Simulation summary

According to r2SCAN, a P-on-O substitution in orthorhombic zirconium(IV) oxide (ZrO2) (space group Pca2_1) (Wyckoff 4a site, coordinated by 3 Zr and 1 O, mean neighbour distance 2.23 Å) has a distance from the P atom to its nearest neighbour, Zr (charge -1) of 2.37 Å and a displacement of the P atom from the lattice site (charge -1) of 0.62 Å.